Simulation summary

PBEsol+DMFT run on Heusler-type Mn3Si, under uniaxial strain of -2.4% in the [001] direction finished: largest lasting moment of a d shell in the paramagnet = 2.159 μB, largest instantaneous moment of a d shell = 2.658 μB
PBEsol+DMFT run on Hf2MnIr (space group Fm-3m) finished: largest lasting moment of a d shell in the paramagnet = 0.120 μB, largest instantaneous moment of a d shell = 1.740 μB, mass enhancement of the quasiparticles = 1.158
PBEsol+DMFT run on LiYNiSi (space group F-43m), constrained to the LiYPdSi lattice finished: largest lasting moment of a d shell in the paramagnet = 0.000 μB, largest instantaneous moment of a d shell = 1.000 μB
PBEsol+DMFT run on La2Pd2PNO2 (space group P4mm) finished: largest lasting moment of a d shell in the paramagnet = 0.000 μB, largest instantaneous moment of a d shell = 0.861 μB, mass enhancement of the quasiparticles = 1.023
PBEsol+DMFT run on ZrPdSi (space group P-62m) finished: largest lasting moment of a d shell in the paramagnet = 0.006 μB, largest instantaneous moment of a d shell = 0.793 μB, mass enhancement of the quasiparticles = 1.009
PBEsol+DMFT run on SrCr2C2 (space group I4/mmm), (001) plane strained biaxially by -0.5% finished: largest lasting moment of a d shell in the paramagnet = 0.556 μB, largest instantaneous moment of a d shell = 1.957 μB, mass enhancement of the quasiparticles = 1.487
PBEsol+DMFT run on TiZn2 (space group P-3m1), constrained to the ScZn2 lattice finished: largest lasting moment of a d shell in the paramagnet = 0.382 μB, largest instantaneous moment of a d shell = 1.835 μB, mass enhancement of the quasiparticles = 1.335
PBEsol+DMFT run on CaMnSn (space group P4/nmm) finished: largest lasting moment of a d shell in the paramagnet = 4.645 μB, largest instantaneous moment of a d shell = 4.688 μB
PBEsol+DMFT run on CoNiCu4 (space group P4/mmm) finished: largest lasting moment of a d shell in the paramagnet = 1.156 μB, largest instantaneous moment of a d shell = 1.673 μB, mass enhancement of the quasiparticles = 2.970
PBEsol+DMFT run on WMo2S5Te (space group Cm) finished: largest lasting moment of a d shell in the paramagnet = 0.000 μB, largest instantaneous moment of a d shell = 1.738 μB
PBEsol+DMFT run on Hf2ZrRh (space group P4/mmm) finished: largest lasting moment of a d shell in the paramagnet = 0.069 μB, largest instantaneous moment of a d shell = 1.231 μB, mass enhancement of the quasiparticles = 1.026
PBEsol+DMFT run on TaIrPtNi (space group I-4m2) finished: largest lasting moment of a d shell in the paramagnet = 0.176 μB, largest instantaneous moment of a d shell = 1.038 μB, mass enhancement of the quasiparticles = 1.298